underdense amorphous InGaZnO4 of density 5.53 g/cm³, O atom (bonded to 1 Ga and 2 Zn; 3.11 Å from the defect) at an O vacancy holding one H (charge +1; as H on metal; the missing O was bonded to 1 In and 2 Zn; nearest metals Zn at 1.5 Å, Zn at 1.6 Å, In at 2.5 Å, Ga at 2.9 Å and Zn at 3.4 Å) by HSE06 on r2SCAN geometries (remark: such values missed their lab check; a learned potential made the glass) -> quadrupole coupling C_Q of ¹⁷O 4.69 MHz